Calculated properties

Formula	Symmetry	System	Theory	Remark	Result
Y9ZnGa2	Cmmm	-	DFT-r2SCAN	-	density of states N(E) averaged over approximately E_F ± 0.4 eV 1.114 states/eV per atom; isotropic shear modulus μ (Hill approximation) 29.17 GPa; Young's modulus E in the Hill approximation 72.85 GPa; mixing energy relative to Y3Zn and Y3Ga in the P4/mmm structure -5.194 meV atom⁻¹; ν (Hill average) 0.249; longitudinal acoustic velocity (polycrystalline average) 4.220 km/s
monoclinic Y2ZnSn	P2_1/m	(010)-oriented surface, 4.2 Å thin film	DFT-r2SCAN	-	mean nearest-neighbour distance 2.809 angstrom; film thickness measured between the outermost atomic centers 2.133 angstrom; shortest interatomic distance 2.734 angstrom
hexagonal VCoSi	P6_3mc	(11-20)-oriented surface, 7.7 Å thin film	DFT-PBEsol	-	surface energy γ 2.9 J m⁻²
LaPtAs	P63/mmc	-	HISS	-	density of states N(E) averaged over approximately E_F ± 0.4 eV 0.212 states/eV per atom
orthorhombic Cu2Zn3	Fdd2	(100)-oriented surface, 8.7 Å thin film	BEEF-vdW	doubtful: it includes the strain energy of another functional's geometry	surface energy γ 0.8 J m⁻²
CaMg2Cu2	I4/mmm	neutral Cu interstitial, 25-atom cell, from the pure elements	OFR2	doubtful: it includes the strain energy of another functional's geometry	formation energy E_f 1.0 eV
orthorhombic MgAuCuO4	Imma	-	HSE12	doubtful	theoretical largest spacing between adjacent energy levels near the Fermi level 1.955 eV
Ti2AlN	P63/mmc	Bi substituting for Ti, 1 in 16	DFT-PBEsol	-	density of states N(E) averaged over approximately E_F ± 0.4 eV 0.458 states/eV per atom